With r2SCAN, we obtain for ZrW2SeS5 (Cm, No. 8) a density of states N(E) averaged over approximately EF ± 0.2 eV of 0.581 states/eV per atom.
With r2SCAN, we obtain for Co3Ir2Si5 (C2/m) (+1.6% uniaxial strain along [100], other dimensions held) a mean NN distance of 2.318 angstrom, a min. Ir–1NN distance of 2.389 angstrom and a maximum first-shell Ir–neighbour separation r_max of 2.852 angstrom.
With SCAN, we obtain for alpha-Ta2C (P-3m1) (remark: doubtful) an average vF of 4.441 10⁵ m/s.
With SOGGA, we obtain for Nb5WCo4 (P4/mmm, No. 123) (+0.75% [001] uniaxial strain) a V/N of 14 Å³/atom.
With HSE06, we obtain for Pb2TeS (P4/mmm, No. 123) a theoretical smallest valence-to-conduction band gap at the same k-point of 0.466 eV.
With r2SCAN-L, we obtain for Ti3ZrBi2P2 (P-6m2, No. 187) (P3m1 site ordering, fraction of unlike pairs = 23%) (remark: doubtful: it includes the strain energy of another functional's geometry) an enthalpy of formation of -0.8 eV atom⁻¹.
Calculations on Se2S (P21, No. 4) (under 8 GPa) with MN15-L (remark: doubtful) yield a reciprocal of the direction-averaged inverse hole effective mass of 0.359 m0.
Calculations on In2Te2S3 (C2/m) with rev-vdW-DF2 yield a V/N of 28 Å³/atom.
Calculations on CrMn2Co (Fm-3m, No. 225) (ε_biax = +0.8% in the (110) plane) with LDA (remark: doubtful) yield a V/N of 11 Å³/atom.
With CHGNet 0.3.0 (machine-learned potential), we obtain for Ga4AlP5 (I-4m2, No. 119) (under 6 GPa) a V/N of 20 Å³/atom.
With PET-OMat-S (machine-learned potential), we obtain for Co5Pd4Ni (P3m1, No. 156) (-1% [1-100] uniaxial strain) a V/N of 13 Å³/atom.
Calculations on MnCo2Pt5Ni2 (P2/m) with HSE06 (remark: doubtful: the cell isn't fully relaxed) yield a density of states N(E) averaged over approximately EF ± 0.2 eV of 0.308 states/eV per atom, a spin polarization P close to the Fermi level of -38.53 % and a maximum local spin moment of 4.356 μB.
With r2SCAN, we obtain for WPd2Pt (I4/mmm, No. 139) (ε_biax = +1.5% in the (001) plane) a density of states N(E) averaged over approximately EF ± 0.2 eV of 0.582 states/eV per atom, an average vF of 4.667 10⁵ m/s, a total energy per atom referenced to zero strain of 8.114 meV/atom and an average in-plane stress (σxx + σyy)/2 (tensile > 0) of 5.471 GPa.
With HSE06, we obtain for Mg2AgAu3Zn10 (Cm, No. 8) (remark: doubtful: it includes the strain energy of another functional's geometry) an enthalpy of formation of -0.2 eV atom⁻¹.
With mBJ, we obtain for Cu2HgSiSSe3 (Cm) an electron band mass of 0.16 m0.
With WC, we obtain for Tl2CdSiS4 (I-42m, No. 121) a reciprocal of the direction-averaged inverse hole effective mass of 0.777 m0.
Calculations on VPO5 (vanadium oxyphosphate) (P42/mbc, No. 135) (-1% [001] uniaxial strain) with r2SCAN+D3(BJ) yield an electron band mass of 2.85 m0.
With LDA, we obtain for MnGeI4 (C2/m, No. 12) a V/N of 32 Å³/atom.
Calculations on Ta7Cr6 (R-3m, No. 166) with PBEsol+DMFT yield a largest long-lived d-shell local moment in the paramagnetic state of 0.206 μB, a largest instantaneous d-electron local moment of 2.003 μB and a quasiparticle mass enhancement 1/Z of 1.170.
Calculations on Cs3KRb2O6 (Imm2, No. 44) (ε_biax = +1.2% in the (001) plane) with r2SCAN yield a V/N of 24 Å³/atom.
Calculations on C (carbon) (Cmcm, No. 63) with PET-MAD-S 1.6 (machine-learned potential) yield an energy difference ΔE with respect to the C2/m phase of 90.77 meV/atom.
With PET-OMat-S (machine-learned potential), we obtain for TiTa4Fe5 (P4/mmm, No. 123) (ε_biax = +1.2% in the (001) plane) a total energy per atom referenced to zero strain of 3.255 meV/atom and an average in-plane stress (σxx + σyy)/2 (tensile > 0) of 3.065 GPa.
With PBEsol, we obtain for Ir4HgTl3 (P4/mmm) an enthalpy of formation of 0.6 eV atom⁻¹.
With PBEsol+DMFT, we obtain for TiNbSn2As2 (P4mm, No. 99) a largest long-lived d-shell local moment in the paramagnetic state of 0.100 μB, a largest instantaneous d-electron local moment of 1.746 μB and a quasiparticle mass enhancement 1/Z of 1.111.